formula; space group; system; functional; remark; result
trigonal V2W5C2N5; P3m1; Ti_W defect (site 3 of 5), doped with 6.67% titanium; PBEsol; -; electronic density of states near the Fermi level (within about 0.4 eV) 0.338 states/eV per atom
trigonal CsGeBiBr6; P312; (11-20)-oriented surface, 14.5-Å-thick slab; HSE12s; -; calculated band gap E_g 3.53 eV
Nb2WMo4; Fmm2; (100) surface, 4.7 Å film; HISS; -; electronic density of states near the Fermi level (within about 0.2 eV) 0.455 states/eV per atom
tetragonal intermetallic Au5Cu; P4/mmm; -; HISS; -; electronic density of states near the Fermi level (within about 0.2 eV) 0.241 states/eV per atom
orthorhombic tantalum nickel boride TaNiB; Cmcm; (001)-oriented surface, 4.6-Å-thick slab; WC; doubtful: it includes the strain energy of another functional's geometry; surface energy per unit area 3.43 J/m^2
FeCr2S4; C2/m; -; PBEsol; -; shortest nearest-neighbor distance 2.219 Å
rhombohedral barium lanthanum tantalum oxide Ba2LaTaO6; R-3; Re_Ta defect, on 1 of 4 sublattice sites; SevenNet-0 (machine-learned potential); -; substitution energy 5.31 eV
rhombohedral rubidium holmium sulfide RbHoS2; R-3m; (11-20)-oriented surface, 6.0-Å-thick slab; r2SCAN; not the ground state; magnetization M 1.00 μ_B/atom